## amorphous SiO2 (4.1 OH/nm²), etch step (*O)SiF3 + HF(g) + NH3(g) → *OH + NH3(g) + SiF4(g) (HF breaking the last Si-O back bond, with NH3 as the proton's relay; once the site has reacted with 1 HF), one Si at the site coordinated before the step to F at 1.56, 1.57 and 1.57 Å and O at 1.59 Å, 1.45 nm² simulation cell
HSE06-D3(BJ)//r²SCAN+rVV10 results
remark: not checked against measurements; a proton is already shared or passed in the adsorbed state; one patch of a glass that a learned potential made; one site of one small amorphous model; the surface is metastable, as it has a lower form
joint adsorption energy of both molecules prior to reaction, with negative values for bound states: -1.60 eV